Computed values

gas-phase dissociative ionization e⁻ + PCl2(NEt2) → PCl(NEt2) + Cl⁺ + 2 e⁻; B2GP-PLYP-D3(BJ)//ωB97X-D3(BJ) (remark: not checked against measurements); thermochemical threshold energy at 0 K: 16.32 eV
wurtzite Ga0.75Sc0.25N alloyed with Al at 50% of the cation sites, zero external stress, single Al24Sc12Ga12N48 SQS cell, concerted ferroelectric switching via layered hexagonal geometry; GGA-PBEsol; spontaneous polarization (half the charge switched along c): 118.3 μC/cm²
H at the coincidence interface of Ir(111) with TiN(001), most stable interstitial site, one solute atom per 1.02 nm², matched at 16:11 surface cells, rotated by 4.3°, TiN strained by 3.6% and 0.3%; r²SCAN (remark: not checked against measurements; an idealized interface, with no sites tried inside the TiN); segregation energy from an interstitial site in bulk Ir (negative if bound): -0.80 eV
pristine (0001) face of the α polymorph of Al2O3, ordered monolayer of the sulfonic acid C4H10O3S (R-SO3H → RSO3* + H*, R = butyl, H* on a surface anion), coverage 3.41 molecules nm⁻², 2 per surface cell; rev-vdW-DF2 (remark: this kind of calculation missed its lab check; such changes were mostly too negative); change in work function on coating (the step in the vacuum level, with no band bending): -0.03 eV
gaseous MoI4, name: molybdenum tetraiodide; B2GP-PLYP-D3(BJ)//ωB97X-D3(BJ) (remark: not checked against measurements); vertical ionization energy: 7.36 eV; adiabatic ionization energy: 7.47 eV; adiabatic electron affinity: 2.71 eV
the Ru vacancy on hcp Ru(11-20), ideal cut; GGA-PBEsol (remark: not checked against measurements; uses lower magnetic states in which it wasn't relaxed; this ideal face wouldn't be stable in equilibrium); formation energy (against the bulk): 0.26 eV
Al(C2H5)I adspecies on the Al termination of Al3Ta(110); rev-vdW-DF2 (remark: this method missed its lab check); formation energy (against Al(s), CH4(g), HI(g) and H2(g)): -0.75 eV
pristine (010) facet of Pnma NiSi (smallest lattice constant b), surface Si atom (bonded to 4 Ni and Si, and to S of the adsorbate; 0.1 Å above the adsorbate-free surface's top heavy atom) beside reacted H2S (split into SH (on Si) and H (on Si)), adsorbed at a surface density of 0.89 × 10¹⁴ per cm²; RPBE ΔSCF on r2SCAN+rVV10 geometries (remark: its lab check passed, but had no case like this; the thin slab distorts; the surface is metastable, as it has a lower form; other products may be lower); core-level Si 2p3/2 binding energy (from the Fermi level, calibrated to one measured line): 99.62 eV; core-level Si 2p3/2 binding-energy shift (relative to the substrate's own line): -0.05 eV